Compound & Symmetry & Case & Theory & Remark & Surface energy σ [J/m^2] \\
\hline
(110)-oriented tetragonal Ta₅W₄Al surface & P4/mmm, No. 123 & 9.2 Å film & DFT-r2SCAN & - & 2.82 \\
(001)-oriented tetragonal YVGe surface & P4/nmm, No. 129 & 7.6 Å film & DFT-PBEsol & - & 0.95 \\
(100)-oriented tetragonal LaRu₂Ge₂ surface & I4/mmm, No. 139 & 6.4 Å film & r2SCAN+SOC & - & 1.91 \\
(001)-oriented tetragonal MgY₄Te₅ surface & I4/m, No. 87 & 9.1 Å film & DFT-HSE06 & doubtful: it includes the strain energy of another functional's geometry & 0.40 \\
(010)-oriented orthorhombic RuNiCu surface & Imm2, No. 44 & 5.4 Å film & DFT-PBEsol & - & 2.49 \\
SrAu2SnS4 & I222 & (010) surface, 7.6 Å film & DFT-PBEsol & - & 0.32 \\
(112̄0)-oriented trigonal Ga₂Al₂NP₃ surface & P3m1, No. 156 & 5.5 Å film & PBEsol+D3 & doubtful: it includes the strain energy of another functional's geometry & 0.95 \\
(112̄0)-oriented trigonal CaPdSeO₆ surface & P312, No. 149 & 7.5 Å film & MACE-MPA-0 (machine-learned potential) & - & 0.99 \\
(010)-oriented orthorhombic YNbN₂O surface & Pmc2₁, No. 26 & 18.5 Å film & DFT-HSE06 & - & 0.86 \\
Y3Cu2Zn4 & C2/m & (110) surface, 7.9 Å film & DFT-r2SCAN & - & 1.29 \\
D019 Ti3In & P63/mmc & (10-10) surface, 15.2 Å film & DFT (LDA) & doubtful: it includes the strain energy of another functional's geometry & 1.97 \\
(001)-oriented rock-salt chromium nitride surface & Fm3̄m, No. 225 & 18.2 Å film & PBEsol+SOC & not the ground state; doubtful: it includes the strain energy of another functional's geometry & 1.47 \\
Sr2Pt2Al3 & C2/m & (001) surface, 12.9 Å film & r2SCAN+SOC & doubtful: it includes the strain energy of another functional's geometry & 1.05 \\
(100)-oriented orthorhombic SrCaHgP₂ surface & Cmc2₁, No. 36 & 8.5 Å film & r2SCAN+D4 & - & 1.07 \\
La6NO5 & C2/m & (010) surface, 16.3 Å film & DFT-r2SCAN & - & 1.28 \\
(100)-oriented monoclinic Ba₈Au₂P surface & C2/m, No. 12 & 13.2 Å film & r2SCAN+D3(BJ)-ATM & doubtful: it includes the strain energy of another functional's geometry & 0.30 \\